Task: estimate the r2SCAN with HSE06 band edges result for S_Ga in Cu₂GaBS₄ (I4̄) (remark: further charges may be stable).
Answer: ZPL position for hole capture by a center of charge -2 1.73 eV, Franck-Condon shift dFC for capture of a hole by a center of charge -2 0.25 eV, average phonon energy for hole capture in charge state -2 23 meV, classical hole capture barrier (q = -2) 2.23 eV, emission peak energy for radiative hole capture in charge state -2 1.48 eV and PL FWHM (300 K, hole capture, initial charge -2) 0.27 eV